Computed values

With DFT (r2SCAN), we obtain for Sc2Se3 (space group R-3) an elastic constant (C15) of 0.1 GPa.